Calculated properties

Calculations on YMoGe in P4/nmm (on the lattice of YTaGe) with DFT-HSE06 yield a computed band gap of 0.00 eV.